compound & space group & case & theory & remark & reduction of the lattice thermal conductivity at 300 K [%] & added thermal resistivity at 300 K [m K/kW] \\
\hline
zinc-blende BP & F-43m & Sn on P's site, charge -1, no free-carrier scattering, 1e20 defects/cm³ & HSE06 (partly with r²SCAN force constants) + T-matrix and Boltzmann transport & the same calculation in r2SCAN missed its lab check on dopants that give free carriers & 70 & 4.3 \\
3C-SiC & F-43m & Ta on C's site, charge +3, Ta relaxed off the site, like an interstitial beside a vacancy, no free-carrier scattering, 1e20 defects/cm³ & PBEsol (partly with r²SCAN force constants) + T-matrix and Boltzmann transport & the same calculation in r2SCAN missed its lab check on dopants that give free carriers; the defect's scattering is probably a little low; may not be converged in the phonon mesh & 78 & 7.5 \\